Calculations on Cl diffusion along the coincidence interface of Mo(110) with bcc Ta(110) (domain matching at 9:8 surface unit cells, 19.5° twist, Ta carrying strains of 1.1% and 1.1%) with RPBE (remark: the same calculation in r2SCAN missed its lab check; an idealized interface; metastable, as the host can rebuild around the defect; an atom of the conductor has entered the other material) yield a substitutional chlorine–molybdenum vacancy pair energy relative to the most stable chlorine state there of 0.61 eV.
Calculations on a N_O-C_O pair in ferroelectric orthorhombic HfO2 (charge 0, spin 1/2, on the O site with 4 Hf at a mean 2.18 Å and the O site with 4 Hf at a mean 2.18 Å, about C1 symmetry, nucleus: C with 1 N at 1.45 Å and 4 Hf at 2.18 to 2.57 Å, part of the defect and with the most spin) with PBEsol on HSE06 geometries (remark: the electron may be partly the host's own) yield a carbon-13 contact hyperfine coupling of 34.1 MHz, an axial component b of the carbon-13 hyperfine tensor (A∥ = a + 2b) of 45.4 MHz and a ∫(ρ↑ − ρ↓) dV over the atom's Voronoi cell of 0.490 electrons.
With optB88-vdW//rev-vdW-DF2, we obtain for the reaction Ni(iPr-dad)2(g) + 24 H2O(g) → Ni(s) + 12 CO2(g) + 4 HCN(g) + 38 H2(g) (iPr-dad: 1,4-diisopropyl-1,4-diazabutadiene) (remark: this method missed its lab check, putting depositions too far uphill) an electronic reaction energy ΔE_r of 19.44 eV, a free energy of reaction, ΔG_r, at 200 °C and a partial pressure of 1 bar for each gas of -4.40 eV, a free energy of reaction, ΔG_r, at 300 °C and a partial pressure of 1 bar for each gas of -7.84 eV and a free energy of reaction, ΔG_r, at 400 °C and a partial pressure of 1 bar for each gas of -11.39 eV.
With RPBE on r²SCAN geometries, we obtain for ruthenium diffusing interstitially in Ti (P6_3/mmc) (remark: not checked against measurements) a transition-state solution energy of Ru, highest saddle, vs. elemental bulk Ru of 1.27 eV.